Simulation summary

We ran r2SCAN+rVV10 on a neutral P atom on Si's site in adsorbate-free Si(001)-(2×1) (in-plane supercell area 2.36 nm²) and found that its mean P-host bond distance (P in the 6th atomic layer) is 2.34 Å and its mean length of the P atom's bonds to the host (in the ninth atomic layer) is 2.34 Å. When the gas-phase dissociation MoCl5(NHMe)⁺ → MoCl4(NHMe) + Cl⁺ is calculated with ωB97M-V//ωB97X-D3(BJ) (remark: not checked against measurements; the ion is at best metastable), the ΔE of dissociation at 0 K is 5.01 eV. We ran PBE0-D3(BJ)/SMD//B3LYP-D4 on the Si-O bond-breaking step in the hydrolysis of Zr silicate by liquid water (cluster model Si(OH)<sub>3</sub>-OZr(OH)<sub>3</sub>) (associative route in pure H₂O, 3 explicit waters in addition to the reactants) (remark: this method missed its lab check; includes the metal's uptake of water; the metal may hold too few waters; forms with a further bridge, which can be much lower, were left out) and found that its ΔG of the reactant complex vs. separated reactants (25 °C) is -31.0 kJ mol⁻¹, its first transition-state free energy with respect to infinitely separated reactants (silicon–oxygen bond formation and hydrogen transfer, 25 °C) is 47.7 kJ mol⁻¹, its Gibbs energy of the addition intermediate at 25 °C measured from the isolated reactants is 21.8 kJ mol⁻¹, its G<sub>rel</sub>(TS2) at 25 °C (Si–O bond rupture, isolated reactants = 0) is 37.3 kJ mol⁻¹ and its G(product complex) − G(separated reactants) at 25 °C is -4.8 kJ mol⁻¹. When the aqueous cleavage of the Si-O bond of Si(CH2Cl)(OH)2-OSiH3 (a cluster model of a low-k film or a silane's monolayer) by HF2⁻ (3 additional explicit water molecules, 1 M etchant, associative mechanism) is calculated with LC-ωPBE-D3(BJ)/SMD//B3LYP-D4 (remark: this method missed its lab check; the change with temperature is unreliable), the base-10 logarithm of the per-bond Eyring rate in s⁻¹ at 80 °C and an etchant concentration of 1 mol L⁻¹ is 2.1. When the As<sub>Si</sub>–Ge<sub>Si</sub> pair in low quartz (silica) (charge +1, atom: Ge with 4 O at 1.72 to 1.80 Å, part of the defect) is calculated with HSE06 ΔSCF on r2SCAN geometries (remark: such values missed their lab check), the Ge 2p XPS chemical shift vs. Ge on the Si site (q = 0) is 1.18 eV. We ran PBE0-D3(BJ)//ωB97X-D3(BJ) on the gas-phase dissociative ionization e⁻ + OsO2 → OsO⁺ + O + 2 e⁻ (remark: not checked against measurements; a ground state's spin is unsure) and found that its 0 K thermochemical limit for the reaction is 15.11 eV. We ran HSE06 on r2SCAN geometries on a Ga atom (bonded to 4 O; 3.97 Å from the defect) at interstitial H (charge -1; as H on metal; nearest metals Zn at 1.6 Å, Ga at 2.2 Å, Zn at 2.7 Å, Ga at 2.9 Å and In at 3.0 Å) in non-crystalline In–Ga–Zn oxide with [In]:[Ga]:[Zn] = 1:3:2 (remark: such values missed their lab check; a learned potential made the glass; usually not the lowest form at this charge) and found that its NQCC C_Q for Ga-71 is -21.5 MHz. When the gas-phase dissociative ionization e⁻ + ZnEt2 → ZnEt⁺ + C2H5 + 2 e⁻ is calculated with r2SCAN-D4//ωB97X-D3(BJ) (remark: not checked against measurements), the 0 K thermochemical limit for the reaction is 9.64 eV. We ran HSE06 on r2SCAN geometries on an In atom (bonded to 5 O at 2.10 to 2.30 Å) in amorphous In-Zn-O with In:Zn = 1:2 (no defects, quench #1) (remark: such values missed their lab check, which had only other elements; a learned potential made the glass) and found that its nuclear quadrupole interaction constant C_Q(¹¹⁵In) is -264 MHz. When H adsorbed on clean Rh(111), coverage 5.4 nm⁻² (0.75 nm² slab cell) is calculated with RPBE//r2SCAN+rVV10 (remark: its electronic state is in doubt; r2SCAN+rVV10 missed its lab check on level shifts; r2SCAN+rVV10's magnetism here may be an artefact), the work function is 5.08 eV and the Φ(modified) − Φ(unmodified) is 0.09 eV. When O vacancy in the vicinity of the a-Al<sub>2</sub>O<sub>3</sub>/a-HfO<sub>2</sub> interface (a-HfO<sub>2</sub> side, 3.0 Å from interface 2, site with 2 Hf nearest neighbors) is calculated with r2SCAN (remark: one site in one model; a lower structure may be missing; the same calculation in HSE06 missed its lab check), the effective correlation energy U_eff at charge state +1 is 0.48 eV. We ran harmonic transition-state theory on optB88-vdW//rev-vdW-DF2 on the decomposition of CNH<sub>2</sub>* into CNH* and H* over Si/Ti-terminated TiSi<sub>2</sub>(131) in the C54 phase (lattice constants ordered a < b < c) (remark: the same calculation in rev-vdW-DF2 missed its lab check on barriers) and found that its base-10 logarithm of the forward reaction rate constant in s⁻¹ at 200 °C is 1.3, its base-10 logarithm of the forward reaction rate constant in s⁻¹ at 300 °C is 3.4, its base-10 logarithm of the forward reaction rate constant in s⁻¹ at 400 °C is 4.9 and its log₁₀(k_−1/s⁻¹), reverse step, per site with θ = 1 for each reacting adsorbate, T = 300 °C is 3.2.